First-principles data

According to r²SCAN+rVV10, Hf(HPO3)2 in P-3m1 has a volume of 12.2 Å³/atom.